When an ordered monolayer of the thiol C12H23F3S (R-SH → RS* + H*, R = 12,12,12-trifluorododecyl, H* on a surface anion) on ZrO<sub>2</sub>(-111) (monoclinic, clean surface) (surface density 4.51 molecules per nm², 2 in each cell) is calculated with rev-vdW-DF2 (remark: this kind of calculation missed its lab check; such tilts were far too large; protons moved, so the layer isn't quite the equation's product), the mean θ<sub>tilt</sub> (tail axis to surface normal) is 41 deg.